Calculated properties

Formula & Symmetry & Functional & Electron mass (at 4° from a) [m_e] & Electron mass (along b) [m_e] & Electron mass (at 4° from the normal to the ab plane) [m_e] \\
\hline
RbCu2Sc3Te6 & C2/m & r2SCAN+rVV10 & 0.37 & 0.76 & 2.4 \\